wurtzite AlN, hafnium–titanium defect pair (Hf(Al)–Ti(Al)), charge 0, spin 1, about C1 symmetry, nucleus: Al with 4 N at 1.82 to 1.90 Å, 3.23 Å from the atom with the most spin
functional: HSE06
quadrupole coupling eQVzz/h of ²⁷Al: 3.05 MHz
field-gradient asymmetry η: 0.28
net spin on the atom (in its Voronoi cell): 0.013 electrons
net s spin on the atom (in its PAW sphere): 0.005 electrons
net p spin on the atom (in its PAW sphere): 0.006 electrons
net d spin on the atom (in its PAW sphere): 0.002 electrons